DFT results

We ran DFT (PBE) on orthorhombic ordered Hf₀.₂₅Ti₀.₇₅Si (Pmmm, No. 47) (ε_biax = -0.5% in the (001) plane) and found that its longest distance from Hf to its first shell of neighbours is 2.913 Å and its strain normal to the (001) plane is 0.439 %.
We ran DFT (PBE) on orthorhombic Hf₃N₂O₃ (Cmcm, No. 63) (at 8 GPa) and found that its longest distance from Hf to its first shell of neighbours is 2.274 Å and its change in volume is -3.928 %.
When monoclinic ordered Hf₀.₅Zr₀.₅O₂ (Pc, No. 7) (uniaxial strain ∥ [001]: +0.75%) is calculated with DFT (PBEsol), the longest distance from Hf to its first shell of neighbours is 2.232 Å and the mean transverse strain is -0.159 %.
We ran DFT-LDA on HfTi5N6 (C2/m) (-0.8% biaxial strain in the (010) plane) and found that its longest distance from Hf to its first shell of neighbours is 2.156 Å and its strain normal to the (010) plane is 0.502 %.
When orthorhombic ordered Hf₀.₅Ti₀.₅Si (Pmn2₁, No. 31) is calculated with DFT (PBEsol), the longest distance from Hf to its first shell of neighbours is 2.890 Å.
When HfTiSe4 (Cmmm) (+1.5% uniaxial strain along [100]) is calculated with r2SCAN meta-GGA, the longest distance from Hf to its first shell of neighbours is 2.756 Å and the mean transverse strain is -0.230 %.
When monoclinic HfZrTi₂Si₄ (Pm, No. 6) (ε_biax = +0.75% in the (010) plane) is calculated with DFT (PBEsol), the longest distance from Hf to its first shell of neighbours is 2.864 Å and the strain normal to the (010) plane is -0.562 %.
We ran DFT (PBEsol) on monoclinic HfZr₂CN₂ (C2/m, No. 12) (ε_biax = +0.5% in the (001) plane) and found that its longest distance from Hf to its first shell of neighbours is 2.305 Å and its strain normal to the (001) plane is -0.334 %.
When orthorhombic ordered Ti₀.₅Hf₀.₅ (Pmm2, No. 25) (uniaxial strain ∥ [100]: -1%) is calculated with DFT (PBEsol), the longest distance from Hf to its first shell of neighbours is 3.198 Å and the mean transverse strain is 0.212 %.
When monoclinic ordered Hf₀.₅Ti₀.₅N (C2, No. 5) (ε_biax = -1.2% in the (001) plane) is calculated with DFT (PBEsol), the longest distance from Hf to its first shell of neighbours is 2.216 Å and the strain normal to the (001) plane is 0.976 %.
When orthorhombic HfZrNb₂O₈ (Amm2, No. 38) is calculated with r2SCAN meta-GGA, the longest distance from Hf to its first shell of neighbours is 2.380 Å.
When orthorhombic HfSnS₄ (Cmmm, No. 65) is calculated with DFT (PBE), the longest distance from Hf to its first shell of neighbours is 2.584 Å.
When orthorhombic-II hafnium(IV) oxide (ε_biax = +1% in the (010) plane) is calculated with DFT (PBE), the longest distance from Hf to its first shell of neighbours is 2.267 Å and the strain normal to the (010) plane is -0.790 %.
We ran DFT (PBE) on orthorhombic HfCrN (Cmmm, No. 65) and found that its longest distance from Hf to its first shell of neighbours is 2.224 Å.
We ran r2SCAN meta-GGA on orthorhombic Pb₂HfSnO₆ (Pmm2, No. 25) (ε_biax = -1% in the (010) plane) and found that its longest distance from Hf to its first shell of neighbours is 2.125 Å and its strain normal to the (010) plane is 0.745 %.
We ran DFT (PBE) on orthorhombic lead hafnium oxide (Pbam, No. 55) (uniaxial strain ∥ [010]: -0.5%) and found that its longest distance from Hf to its first shell of neighbours is 2.170 Å and its mean transverse strain is 0.157 %.
When monoclinic SrHfRu₄Si₄ (C2/m, No. 12) (ε_biax = +0.8% in the (010) plane) is calculated with DFT (PBEsol), the longest distance from Hf to its first shell of neighbours is 3.514 Å and the strain normal to the (010) plane is -0.728 %.
We ran r2SCAN meta-GGA on Hf3Ti5Si8 (Pmm2) (at 10 GPa) and found that its longest distance from Hf to its first shell of neighbours is 2.826 Å and its change in volume is -8.487 %.
When HfVSe4 (Cmmm) (+3% uniaxial strain along [100]) is calculated with DFT (PBEsol), the longest distance from Hf to its first shell of neighbours is 2.739 Å and the mean transverse strain is -1.185 %.
When orthorhombic HfSi₂O₆ (C222, No. 21) (uniaxial strain ∥ [010]: +2%) is calculated with DFT (PBE), the longest distance from Hf to its first shell of neighbours is 1.951 Å and the mean transverse strain is -0.686 %.
When Hf6TaNbC8 (C2/m) (-3% biaxial strain in the (001) plane) is calculated with r2SCAN meta-GGA, the longest distance from Hf to its first shell of neighbours is 2.301 Å and the strain normal to the (001) plane is 1.612 %.
We ran DFT (PBE) on orthorhombic HfTa₃Si₄ (Pmm2, No. 25) and found that its longest distance from Hf to its first shell of neighbours is 2.994 Å.
We ran DFT (PBE) on orthorhombic ordered Hf₀.₂₅Ti₀.₇₅Si₂ (Imm2, No. 44) and found that its longest distance from Hf to its first shell of neighbours is 2.902 Å.
When Sr2HfTiO6 (Pmm2) is calculated with DFT (PBEsol), the longest distance from Hf to its first shell of neighbours is 2.064 Å.
When HfTi3O8 (C2/m) (-3% uniaxial strain along [010]) is calculated with DFT (PBEsol), the longest distance from Hf to its first shell of neighbours is 2.067 Å and the mean transverse strain is 1.017 %.
We ran DFT (PBEsol) on orthorhombic HfTi₂NbSi₈ (Amm2, No. 38) (ε_biax = +3% in the (001) plane) and found that its longest distance from Hf to its first shell of neighbours is 2.876 Å and its strain normal to the (001) plane is -2.289 %.
When Hf2ZrSnS8 (P2/m) (+1.2% biaxial strain in the (001) plane) is calculated with PBE+D3(BJ), the longest distance from Hf to its first shell of neighbours is 2.563 Å and the strain normal to the (001) plane is -0.626 %.
We ran r2SCAN meta-GGA on Hf2Ti2VN5 (C2/m) (+1% biaxial strain in the (001) plane) and found that its longest distance from Hf to its first shell of neighbours is 2.274 Å and its strain normal to the (001) plane is -0.653 %.
When orthorhombic HfTi₈ (Amm2, No. 38) (ε_biax = -1% in the (001) plane) is calculated with DFT (PBEsol), the longest distance from Hf to its first shell of neighbours is 3.064 Å and the strain normal to the (001) plane is 0.742 %.
We ran DFT (PBE) on orthorhombic Hf₂ZrTiO₈ (Cmm2, No. 35) (uniaxial strain ∥ [100]: -1%) and found that its longest distance from Hf to its first shell of neighbours is 2.112 Å and its mean transverse strain is 0.155 %.
We ran DFT (PBEsol) on orthorhombic HfNiGe₂ (Pmn2₁, No. 31) (uniaxial strain ∥ [001]: -1.2%) and found that its longest distance from Hf to its first shell of neighbours is 3.150 Å and its mean transverse strain is 0.251 %.
We ran DFT (PBEsol) on monoclinic ordered Hf₀.₅Ti₀.₅O₂ (C2/m, No. 12) (ε_biax = +1.2% in the (001) plane) and found that its longest distance from Hf to its first shell of neighbours is 2.140 Å and its strain normal to the (001) plane is -1.097 %.